Computed values

Task: estimate the r²SCAN+rVV10 result for a (201)-oriented Al<sub>2</sub>TeSe<sub>2</sub> surface (space group Cc, #9).
Answer: surface energy 0.45 J/m2

Q: What does r2SCAN give for Sc<sub>6</sub>Zr<sub>21</sub>C<sub>26</sub> (space group Fm-3m, #225)?
A: The bulk elastic modulus is 206 GPa.